Relaxed structures from a DFT study of S on O's site near the interface of amorphous HfO2 on monolayer MoS2

They can include metastable forms and reference structures, such as a clean host or a free molecule. Learned potentials proposed many of the starting structures, and made any amorphous part.

A periodic cell (H16Hf92Mo32O191S65), relaxed in HSE06+D3(BJ):
396
Lattice="12.6898 10.9897 0 -12.6898 10.9897 0 0 0 19.6023" pbc="T T T"
S 7.561 6.703 1.537
S 7.561 12.201 1.548
S -1.937 17.688 1.532
S 1.236 17.691 1.547
S -0.343 20.453 1.539
S 1.227 1.206 1.569
S 2.8 3.944 1.58
S -3.523 3.962 1.567
S -0.354 3.959 1.567
S -5.121 6.691 1.585
S -1.951 6.704 1.566
S 1.22 6.702 1.56
S 4.368 6.708 1.57
S -0.371 9.439 1.575
S -9.867 9.458 1.563
S -6.715 9.451 1.601
S -3.549 9.459 1.593
S 2.803 9.455 1.56
S 5.966 9.454 1.574
S 9.155 9.47 1.575
S -8.305 12.193 1.573
S -5.128 12.196 1.564
S -1.946 12.187 1.595
S 1.214 12.186 1.569
S 4.379 12.195 1.562
S 10.751 12.208 1.583
S -6.724 14.94 1.551
S -3.52 14.936 1.558
S -0.351 14.931 1.557
S 2.8 14.931 1.577
S 5.974 14.948 1.554
S 4.388 17.698 1.577
Mo 1.221 3.034 3.118
Mo -1.941 3.055 3.11
Mo -3.54 5.788 3.108
Mo -0.36 5.791 3.102
Mo 2.805 5.784 3.105
Mo 5.978 5.789 3.079
Mo -8.299 8.533 3.117
Mo -5.134 8.524 3.121
Mo -1.947 8.53 3.105
Mo 1.222 8.529 3.099
Mo 4.386 8.535 3.105
Mo 7.556 8.527 3.084
Mo -9.885 11.281 3.115
Mo -6.716 11.286 3.113
Mo -3.552 11.287 3.123
Mo -0.36 11.265 3.116
Mo 2.8 11.279 3.108
Mo 5.973 11.284 3.097
Mo 9.143 11.294 3.098
Mo 12.335 11.274 3.104
Mo -8.296 14.027 3.107
Mo -5.126 14.038 3.084
Mo -1.941 14.04 3.108
Mo 1.221 14.018 3.116
Mo 4.395 14.024 3.101
Mo 7.565 14.031 3.084
Mo -3.538 16.783 3.071
Mo -0.354 16.777 3.078
Mo 2.809 16.772 3.099
Mo 5.98 16.772 3.103
Mo -1.929 19.52 3.066
Mo 1.231 19.521 3.083
S 1.212 1.195 4.646
S -3.544 3.957 4.637
S -0.357 3.976 4.64
S 2.819 3.958 4.647
S -5.127 6.693 4.648
S -1.955 6.698 4.636
S 1.23 6.702 4.642
S 4.403 6.697 4.629
S 7.568 6.701 4.611
S -9.891 9.44 4.644
S -3.541 9.433 4.632
S -0.352 9.43 4.633
S 2.804 9.442 4.642
S 5.982 9.448 4.638
S 9.158 9.425 4.588
S -5.14 12.22 4.644
S -1.959 12.207 4.649
S 1.213 12.182 4.647
S 4.392 12.194 4.64
S 7.552 12.208 4.631
S 10.731 12.204 4.632
S 2.819 14.945 4.643
S 5.986 14.938 4.628
S -6.703 14.957 4.623
S -3.542 14.965 4.623
S -0.357 14.969 4.632
S -1.951 17.692 4.6
S 1.227 17.691 4.625
S 4.395 17.683 4.639
S -0.35 20.419 4.607
S -6.716 9.45 4.662
S -8.299 12.199 4.651
H 9.05 10.134 6.638
H -3.639 10.126 6.735
H -1.426 7.47 6.935
H -1.396 18.472 6.928
H -3.675 3.438 7.111
H -3.675 14.385 7.144
O 11.933 10.703 7.247
O -10.167 13.059 7.207
O 2.473 13.064 7.192
O -0.62 2.604 7.304
O -0.559 7.561 7.341
O -0.793 10.709 7.269
O 9.183 10.804 7.314
O -0.535 18.552 7.345
O -3.524 10.801 7.409
O -0.639 13.593 7.353
H 6.299 16.488 7.448
Hf 10.745 12.206 7.504
H -6.357 16.409 7.484
O 1.611 4.801 7.585
O 6.768 6.282 7.577
O -5.974 6.363 7.576
O 3.649 6.643 7.64
Hf -1.971 12.216 7.589
O 1.602 15.808 7.599
O 3.637 17.679 7.632
O -8.36 9.857 7.849
O 4.312 9.852 7.774
O -7.324 14.899 7.847
O 5.333 14.943 7.784
O 1.905 9.832 7.929
O -3.725 13.809 7.921
O 8.941 13.86 7.891
O -10.763 9.837 7.968
O 5.187 12.136 8.194
Hf 1.054 2.89 8.286
Hf 3.616 4.75 8.276
O -1.68 5.062 8.316
Hf -9.567 11.56 8.33
Hf 3.099 11.554 8.275
O -7.481 12.115 8.302
Hf 1.047 13.899 8.31
Hf 3.603 15.794 8.27
O -1.656 16.027 8.332
O 7.585 9.028 8.433
Hf -0.033 9.333 8.38
Hf -0.01 20.323 8.397
Hf 0.108 5.867 8.521
Hf 0.113 16.867 8.548
Hf -9.431 8.288 8.634
Hf 3.256 8.279 8.574
O -5.103 9.02 8.55
Hf 6.598 13.641 8.615
Hf -6.069 13.595 8.706
Hf 6.001 10.278 8.763
Hf -6.695 10.245 8.901
O 1.294 7.568 9.016
O 1.291 18.562 9.045
Hf 7.24 7.117 9.239
O 7.514 11.714 9.194
O 1.069 1.164 9.275
Hf -5.478 7.087 9.284
O -5.154 11.681 9.334
O 1.062 12.168 9.282
O -1.955 8.879 9.435
Hf 9.123 10.097 9.365
O 10.478 11.735 9.405
O -3.564 17.439 9.428
O -1.966 19.872 9.39
O -3.573 6.48 9.467
O 5.323 8.121 9.504
Hf -3.558 10.092 9.473
O -2.207 11.753 9.501
O 7.487 15.441 9.546
O 2.974 3.235 9.578
Hf -3.072 4.452 9.582
O -7.384 8.147 9.587
O 2.976 14.266 9.558
O -5.138 15.337 9.605
Hf -3.033 15.423 9.608
O 0.561 4.288 9.818
O 0.582 15.302 9.883
O 3.742 5.546 10.164
O 3.708 16.605 10.157
O 0.461 9.774 10.327
O -9.507 11.227 10.338
O 3.188 11.231 10.276
O -0.452 6.579 10.432
O -0.483 17.583 10.432
O 0.458 20.743 10.354
O -1.571 3.221 10.529
O 5.964 13.571 10.478
O -6.687 13.54 10.584
O -1.556 14.211 10.62
O 3.086 8.337 10.683
O 5.816 10.607 10.695
O 3.048 19.331 10.746
O 8.464 8.574 10.811
O -6.884 10.612 10.829
O -4.191 8.584 10.921
Hf -2.45 18.382 10.921
O 6.519 6.229 11.039
Hf -2.437 7.383 10.969
O 8.562 13.67 10.983
O -6.213 6.266 11.088
Hf 0.902 8.006 11.123
O -4.104 13.637 11.146
Hf 4.655 7.026 11.21
Hf -11.512 11.563 11.167
Hf 1.184 11.582 11.165
Hf 0.893 18.969 11.169
Hf -8.08 7.049 11.308
O 8.886 10.967 11.267
Hf 10.311 12.595 11.281
O -2.381 5.364 11.363
O -3.74 10.952 11.41
Hf 7.111 12.092 11.371
Hf -2.345 12.588 11.406
Hf 2.947 15.056 11.421
O -2.401 16.374 11.371
Hf 3.014 4.008 11.453
Hf -0.45 4.688 11.547
Hf -5.546 12.061 11.499
Hf 6.837 15.195 11.524
Hf -5.785 15.165 11.586
Hf -0.463 15.718 11.622
Hf 4.093 10.24 11.788
O 1.544 5.403 11.941
Hf -8.639 10.28 11.907
O 1.524 16.506 11.947
O 1.798 2.359 12.082
O -0.978 8.311 12.133
O 1.778 13.375 12.063
O -1.029 19.304 12.112
O -0.634 0.826 12.172
O -0.603 11.776 12.264
O -7.748 15.213 12.31
O 4.884 15.269 12.258
O 5.303 8.632 12.387
O 2.131 10.305 12.403
O -7.531 8.657 12.501
O -10.605 10.341 12.499
Hf 8.294 9.352 12.716
Hf -4.335 9.324 12.853
O 4.607 11.685 12.942
O -4.489 4.733 12.987
O -3.285 7.43 13.007
O 1.601 7.925 12.953
O 6.875 13.465 12.994
O -3.376 18.44 12.964
O 1.549 18.961 13.022
O 3.834 6.563 13.056
O 7.156 10.923 13.128
O -8.077 11.692 13.088
O -5.775 13.447 13.139
O -4.428 15.685 13.077
O -5.502 10.9 13.249
O 3.794 17.567 13.157
O -0.402 3.638 13.321
O 9.815 12.728 13.26
O -2.833 12.671 13.42
O -0.368 14.648 13.382
O 9.982 9.894 13.495
O -0.422 6.22 13.647
O -0.456 17.226 13.631
O 2.82 4.074 13.682
O 2.777 15.095 13.655
O -2.686 9.79 13.798
Hf 1.856 6.132 13.928
Hf 1.831 17.155 13.978
Hf -1.602 19.016 14.04
Hf 1.329 2.674 14.111
Hf -1.456 7.959 14.084
Hf 11.199 11.418 14.102
Hf 1.343 13.665 14.11
O -6.646 6 14.198
O 6.092 5.973 14.167
Hf 5.109 7.779 14.23
O -5.513 8.283 14.236
Hf -1.441 11.352 14.234
Hf 8.528 14.062 14.225
O 7.239 8.363 14.327
Hf 1.737 9.542 14.268
Hf 4.684 4.519 14.426
Hf -4.595 6.34 14.369
Hf -7.602 7.817 14.363
Hf 5.926 11.978 14.378
Hf -4.12 14.04 14.35
Hf 4.643 15.546 14.408
Hf -4.578 17.316 14.381
Hf 1.641 20.531 14.377
O -0.291 9.654 14.501
Hf -6.73 11.949 14.504
O -0.413 20.656 14.529
O 3.722 9.209 14.649
O 1.794 11.652 14.58
O -10.992 11.639 14.659
O -9.077 9.233 14.803
Hf -1.154 4.795 15.03
O 4.804 13.562 15.065
Hf -1.067 15.893 15.143
O -2.656 17.241 15.119
O -2.603 6.3 15.152
O -7.859 13.573 15.174
O -0.244 1.885 15.321
O 0.911 4.696 15.255
O 1.448 7.625 15.295
O 0.974 15.645 15.324
O -2.494 3.322 15.378
O 3.486 5.925 15.41
O -0.181 12.756 15.381
O 1.423 18.626 15.362
O -4.832 4.579 15.469
O 7.537 12.845 15.497
O -2.421 14.335 15.472
O 3.469 16.906 15.479
O -4.829 15.567 15.565
O 5.816 10.438 15.661
O -5.078 12.803 15.681
O -6.896 10.43 15.764
O 10.231 11.615 15.788
O 9.899 8.805 15.865
O 2.23 2.747 16.084
O -2.218 11.464 16.055
O 2.32 13.693 16.095
O 5.342 7.922 16.238
O -3.57 9.07 16.344
O -0.679 17.686 16.34
O -4.879 6.951 16.406
O 7.901 7.009 16.445
O -0.919 7.585 16.427
O -7.457 7.94 16.415
O 1.962 9.796 16.376
Hf 7.202 8.985 16.51
O 5.298 15.52 16.543
O 5.286 4.621 16.61
O -11.06 9.802 16.617
Hf 4.074 9.625 16.707
Hf 1.492 11.798 16.655
Hf -11.433 11.855 16.695
Hf -5.67 9.035 16.845
Hf -8.851 9.637 16.853
Hf -1.478 2.229 17.001
O -0.897 4.348 17.028
Hf -1.433 13.262 17.001
Hf 0.987 8.05 17.126
Hf -8.518 13.596 17.099
Hf 4.32 13.608 17.06
O -0.817 15.228 17.147
Hf -2.492 18.204 17.093
Hf 1.186 4.184 17.227
Hf -2.824 7.354 17.188
O 8.142 10.625 17.16
O 3.477 11.635 17.221
Hf 0.848 18.822 17.219
Hf -5.487 5.127 17.296
Hf 10.293 10.299 17.336
O -9.413 11.686 17.274
Hf 1.261 15.062 17.28
Hf -5.499 16.198 17.346
Hf 3.812 6.116 17.389
O 12.088 11.265 17.415
Hf 7.759 12.627 17.474
Hf 3.821 17.095 17.453
O 1.563 6.156 17.708
O 3.178 8.059 17.708
Hf -2.761 10.392 17.704
Hf -5.031 12.74 17.686
O 1.617 17.002 17.823
O 3.02 19 17.78
O 0.466 2.431 17.943
O -4.78 10.703 17.891
O 5.838 12.714 17.929
O 0.498 13.235 17.891
O -1.063 19.563 17.896
O 3.182 4.193 18.011
O -6.991 12.751 17.992
O 3.265 15.101 18.036
O 5.792 9.403 18.092
S -0.107 10.363 18.113
O 7.903 14.496 18.082
O -3.581 5.753 18.237
O 8.991 8.6 18.225
O -7.36 9.868 18.231
O 9.772 12.376 18.155
O -2.925 12.558 18.189
O -3.495 16.734 18.194
O -4.993 14.607 18.31
H -7.207 10.814 18.38
O -7.028 6.093 18.49
O 5.665 6.309 18.459
O -5.389 8.094 18.607
O -2.427 8.631 18.591
H 6.005 10.168 18.631
H -3.171 4.999 18.661
H -6.586 6.946 18.736
H -3.147 15.988 18.686
H 5.802 7.198 18.805
H 8.851 8.523 19.171
H -5.498 8.712 19.333
